tetragonal Hf4MoCN4 (space group I4mm); MACE-MPA-0 (machine-learned potential); minimum optical phonon frequency ω_min at the Γ point (imaginary modes negative) 73.51 cm-1
BaSrAg2O8 (space group P1); GW (G₀W₀@r2SCAN); calculated lowest direct band-gap energy E_dir 2.255 eV
cubic PdCd (space group Pm-3m); r2SCAN; electronic DOS in a window of about ±0.2 eV centered on the Fermi energy 0.381 states/eV per atom
triclinic C11H15AgCl2N2O2 (space group P1); LDA (remark: doubtful: it includes the strain energy of another functional's geometry); formation enthalpy -0.29 eV atom⁻¹